According to PBE, In₆PAs₂Sb₃ (space group Cm, monoclinic) has a N(E) within ~0.4 eV of E_F of 0.427 states/eV per atom.

At the GFN1-xTB (tight binding) level, NbW₃S₈ (space group P6̄m2, hexagonal) (at 1.5 gigapascals) shows a N(E) within ~0.4 eV of E_F of 0.257 states/eV per atom.